First-principles data

F-43m ZnTe(110) on P2/c ScNbO4(110) / r2SCAN+rVV10 / ideal work of separation (W_sep) 0.362 J/m^2 / shortest film–substrate distance 1.99 Å / interface dipole barrier 0.577 eV
cubic BaSnO3 (100) on top of cubic InP (100), fit 2 / r2SCAN+rVV10 / ideal work of separation (W_sep) 1.48 J/m^2 / shortest film–substrate distance 2.16 Å / interface dipole barrier -0.238 eV
hexagonal AlN (11-20) on top of monoclinic Y2MoO6 (010) / r2SCAN+rVV10 / ideal work of separation (W_sep) 2.87 J/m^2 / shortest film–substrate distance 1.74 Å / interface dipole barrier -0.251 eV
Fm-3m BaF2(111) on Fm-3m Li2O(111) / r2SCAN+rVV10 with HSE06 band edges / valence band offset of BaF2 with respect to Li2O -4.10 eV / conduction band offset of BaF2 with respect to Li2O -1.93 eV